Simulation summary

At the r2SCAN+SOC level, RhBi₃ in Pnma (after r2SCAN structural relaxation, unit cell with b < a < c) (remark: without dispersion, so weakly bound layers or chains may lie too far apart) shows an areal ballistic conductance for transport normal to the (111) plane of 0.362 ×10¹⁵ S/m².
At the r2SCAN+rVV10 level, one N atom + pristine 1L-MoS₂ (1H phase, no substrate) (at the TS for diffusion through the layer) (remark: bonds of the sheet break open) shows a guest–midplane distance of 0.76 angstrom, a QTAIM charge of N of -1.27 e, a magnetic moment in the PAW sphere of N of 0.03 μB, a closest N···S contact distance between guest and sheet of 1.66 angstrom, a closest N···Mo contact distance between guest and sheet of 2.02 angstrom and a maximum displacement of the membrane atoms of 0.34 angstrom.
According to r2SCAN meta-GGA, the (100) twin grain boundary in monoclinic HfO₂ (remark: from thin grains and few k-points, so it can be tenths of an eV off) has a highest occupied eigenvalue relative to the bulk VBM of 0.01 eV and a lowest unoccupied level with respect to the bulk conduction band bottom of 0.00 eV.
According to transition-state theory on HSE06-D3(BJ)//r2SCAN+rVV10, (dimethylamino)trimethylsilane adsorbed on Si(100)-(2×1):OH,H (one pair per dimer, OH confined to one side of the dimer row) (supercell area of 1.18 nm²) (remark: not checked against measurements) has an Arrhenius E_des for intact molecular desorption at 250 °C of 0.76 eV, a log10 k_des (k_des in s⁻¹) for desorption of the intact molecule at 150 °C of 8.9, a log10 k_des (k_des in s⁻¹) for desorption of the intact molecule at 250 °C of 10.6, a log10 k_des (k_des in s⁻¹) for desorption of the intact molecule at 350 °C of 11.8 and a log10 k_des (k_des in s⁻¹) for desorption of the intact molecule at 450 °C of 12.6.
According to HSE06 hybrid DFT, S on O's site in α-quartz SiO2 in P3221 (net spin 0 μB at charge +2 and 1 μB at charge +1) (remark: it has rearranged away from the named sites; the same atoms are lower as another defect; such values missed their lab check) has a relaxation energy in charge state +1, from the equilibrium geometry of charge state +2 of 3.65 eV.
At the DFT (PBEsol) level, ZrO₂ in the polar orthorhombic phase (space group Pca2_1, No. 29) with uncompensated V_O on 3.12% of O sites (monodomain (001) film under -2% biaxial epitaxial strain, Zr₃₂O₆₂ cell, long axis along 1, polarization (relative to fluorite) along 3) (remark: not checked against measurements) shows an e33 of -1.33 C/m², an e31 of -0.78 C/m², an e32 of -1.81 C/m², an e15 of -0.06 C/m² and an e24 of 0.90 C/m².
According to r2SCAN+rVV10//rev-vdW-DF2, the surface reaction NH(ads) → H(ads) + N(ads) on Al/Co-terminated CoAl(110) (remark: not checked against measurements; the slab's lower magnetic state isn't used) has a reaction energy at infinite separation of the adsorbed species of -0.30 eV.
According to rev-vdW-DF2, an ordered monolayer of the phosphonic acid C12H11O3P (R-PO(OH)2 → RPO3H* + H*, R = biphenyl-4-yl, H* on a surface anion) on clean monoclinic WO₃(001) (coverage 1.84 molecules nm⁻², 1 per surface cell) (remark: protons moved, so the layer isn't quite the equation's product) has a mean count of surface attachment bonds of 1 per molecule and a d(O_mol–W_surf) of 2.13 angstrom.
At the rev-vdW-DF2 level, the reaction Mo(acac)2* + H* → Mo(acac)* + Hacac* on Mo(321) (Hacac: acetylacetone (enol), acac: acetylacetonate) (remark: a much lower path may exist; DFT didn't follow the whole path) shows a transition-state Mo–O bond length for the bond being broken of 2.92 angstrom, an O-H bond length in the transition state (forming bond) of 1.25 angstrom, a magnitude of the TS imaginary frequency with the slab atoms held fixed of 1219 cm⁻¹, a net QTAIM charge on the adsorbate in the transition state of -2.34 e and a ZPVE correction to the forward barrier height of -0.09 eV.
At the HSE06-D3(BJ)//r2SCAN+rVV10 level, the reaction Si-H* + RuO4 → Si-(RuO4·H)* on (0001) surface of β-Si₃N₄ bearing 6.0 Si-H bonds and 6.0 NH groups per square nanometer (supercell area of 1.50 nm²) (remark: r2SCAN+rVV10 missed its lab check on barriers; an electron probably moves on adsorption) shows an activation barrier from the adsorbed state of 0.27 eV.
At the HSE06 hybrid DFT level, Br on O's site in α-Al2O3 in R-3c (net spin 0 μB at charge +5 and 1 μB at charge +4) (remark: it has rearranged away from the named sites; one charge is never the lowest (negative U); an unsure charge correction; such energies were too low in their lab check) shows an Eem^vert (e⁻ capture, initial q = +5) of 4.71 eV and a vertical valence-band-to-defect transition energy, initial charge +5 of 3.41 eV.
According to PBEsol on r2SCAN+rVV10 geometries, Ruddlesden-Popper Ba4Zr3O10 (stress-free, space group I4/mmm, the ideal Ruddlesden-Popper cell's axes a ≤ b) (remark: this method missed its lab check) has an ion-clamped dielectric constant in the a direction of 4.74, a high-frequency relative permittivity ε∞ in the b direction of 4.74 and an ε∞ along c of 4.78.